Simulation summary

Calculations on Be2 S2 Se1 Zn1 (C222) with DFT (PBEsol) yield a static k value of 13.2.